Simulation summary

| formula | system | theory | remark | intrinsic coercive field from the maximum slope of the switching path, forward [MV/cm] | homogeneous-switching coercive field from the path's steepest slope, backward [MV/cm] |
|---|---|---|---|---|---|
| O-deficient orthorhombic Pca2_1 Hf₀.₇₅Zr₀.₂₅O₂ with uncompensated vacancies on 6.25% of the O sites | σ = 0, Hf₂₄Zr₈O₆₀ SQS (one configuration), homogeneous P reversal through Pbcm, O anions traversing the metal planes | r²SCAN+rVV10 | this method missed its lab check; real films switch at far lower fields | 13.9 | 12.7 |